Calculated properties

ClLuTe (P4/nmm, No. 129) / PBEsol / electron effective mass: 0.35 m0
Ca2S5O (C2) / HSE06 / electron effective mass: 0.96 m0
ordered MgAu₂Se₀.₅S₃.₅ (P1, No. 1) / PBEsol / electron effective mass: 0.90 m0
ordered Mg₀.₂₅Zn₀.₇₅S₀.₂₅Te₀.₇₅ (R3m, No. 160) / mTASK (remark: doubtful) / electron effective mass: 0.28 m0
Cs3Ag3As2 (R-3m) / r²SCAN+D3(BJ)-ATM+SOC / electron effective mass: 0.40 m0
YScF6 (Fm-3m) / LDA (remark: doubtful) / electron effective mass: 1.70 m0
2H-silver aluminum oxide / SCAN / electron effective mass: 0.51 m0
Li₃LuSc₂Te₆ (P3̄1m, No. 162) / r²SCAN / electron effective mass: 0.58 m0
CuInS₄Sn (I4̄, No. 82) / r²SCAN / electron effective mass: 0.19 m0
Ra2LaPO6 (Fm-3m) / PBEsol / electron effective mass: 1.48 m0
MgPb₂SSe₂ (Imm2, No. 44) / LDA / electron effective mass: 0.19 m0
H₂SSr₂ (I4/mmm, No. 139) / LMBJ / electron effective mass: 0.61 m0
BiNbOs (F4̄3m, No. 216) / LDA (remark: doubtful: the gap is so narrow that the bands may be inverted) / electron effective mass: 0.31 m0
Cu₂GeO₃ (Cc, No. 9) / TASK / electron effective mass: 0.62 m0
KNb₃O₉Rb₂ (P3m1, No. 156) / v2-sregTM / electron effective mass: 1.09 m0
CsAsSTe (R3m) / PBEsol / electron effective mass: 0.14 m0